{"formula": "substitutional Si on Al sites at the IrAl(110)/TaN(0001) interface (WC-type TaN, Ta-terminated)", "case": "substitution at the most open Al site, coverage one solute per 1.14 nm², 9 and 16 surface cells matched, relative rotation 5.9°, TaN strained -0.4% and -4.2%", "xc": "DFT (r2SCAN)", "remark": "not checked against measurements; an idealized interface, with no sites tried inside the TaN", "segregation energy from a substitutional site in bulk IrAl (negative if bound) [eV]": -0.86}
{"formula": "Σ3 (112)[1-10] symmetric tilt CSL boundary in CsCl-type IrAl with Ir substituted by S", "case": "1 solute atom per 0.88 nm²", "xc": "DFT (PBEsol)", "remark": "not checked against measurements", "segregation energy from a substitutional site in bulk IrAl (negative if bound) (most stable site) [eV]": -1.00}